First-principles data

[r²SCAN ΔSCF] diamond-cubic Ge (space group Fd-3m, no. 227), As at a substitutional site paired with S at a substitutional site, at the measured lattice, charge +1, atom: Ge with 1 S at 2.37 Å and 3 Ge at 2.43 to 2.47 Å, 2.4 Å from the defect (remark: such values missed their lab check; one k-point can split like atoms by about 0.3 eV): Ge 2p BE shift due to initial-state effects, relative to the perfect lattice = 0.71 eV